Calculated properties

- Ta/Li co-substituted anatase TiO₂ with 3 Ta and 1 Li on the Ti sublattice per 16 f.u., lowest-energy config. found, stress = 0, s.g. Pmm2, ideal-anatase axes a ≤ b: PBEsol (remark: the same calculation in r2SCAN+rVV10 missed its lab check; the cell is polar, so this may be a frozen ferroelectric's response) a-axis soft-mode frequency 113 cm-1, polar soft-mode frequency ωSM along b 41 cm-1, soft-mode frequency (E ∥ c) 266 cm-1, fraction of the a-axis ionic permittivity due to the soft mode 0.11, proportion of the ionic dielectric response along b arising from the soft phonon 0.33, ratio of the soft-mode dielectric strength to the ionic permittivity along c 0.17
- a free-standing (100) film of 6 cation layers cut from antipolar orthorhombic (Pbca) Hf0.5Zr0.5O2, indexed on a 10.0 × 5.2 × 5.1 Å cell, Hf and Zr in alternate planes, with 2 × (O replaced by NH) on each face per 27 Å² cell: r2SCAN+rVV10 (remark: not checked against measurements; the bare film is only metastable; sensitive to the arrangement of H) ΔIP vs. bare film (bulk VBM reference, mean of both surfaces) -1.54 eV
- C interstitial near the SiO₂/4H-SiC(11̄00) interface, depth 6.2 Å in 4H-SiC (interface 2), coordination 1C+2Si for q = +2, 4Si for q = -2: HSE06 (remark: one site in one model; its depth differs with its charge; this method missed its lab check) isotropic C1̄3 hyperfine parameter of the atom with the largest spin population, charge -1 43.7 MHz
- amorphous indium gallium oxide with an atomic In:Ga ratio of 2:1, O atom (bonded to 2 In and 1 Ga; 3.25 Å from the defect) at an O vacancy holding one H (charge -1; as H on metal; the missing O was bonded to 2 In and 1 Ga; nearest metals In at 1.9 Å, In at 2.0 Å, Ga at 2.8 Å, In at 3.4 Å and In at 3.4 Å): HSE06 on r2SCAN geometries (remark: such values missed their lab check; a learned potential made the glass; it may ionize in a larger cell; metals trap two of the electrons, and in HSE06 such forms are almost never as stable as charge +1; includes a lasting rearrangement of the glass) nuclear quadrupole coupling constant C_Q of ¹⁷O 4.83 MHz